Simulation summary

compound, space group, case, method, result
trigonal Al4N3P, "P3m1, No. 156", "substitutional Te impurity at the P site (Te(P)), substituted fraction x = 1/4", PET-OMAD-S (machine-learned potential), ΔE_sub 2.26 eV
orthorhombic HfFe5B2, "Immm, No. 71", -, r2SCAN meta-GGA, lattice parameter a 3.184 angstrom; unit-cell edge length b 6.575 angstrom; c-axis lattice parameter 8.440 angstrom